spinel CuRh2S4 (Fd-3m) was studied in DFT-r2SCAN (remark: doubtful: the average over energy may be far from the value at the Fermi level itself, and can even change the other way), where its density of states within about 0.4 eV of the Fermi level equals 0.495 states/eV per atom.

MnNiAl2 (P4/mmm) was studied in DFT-HSE06, where its density of states within about 0.2 eV of the Fermi level equals 0.250 states/eV per atom, its spin polarisation near the Fermi level equals -14.78 % and its largest spin moment on one atom equals 4.095 μB.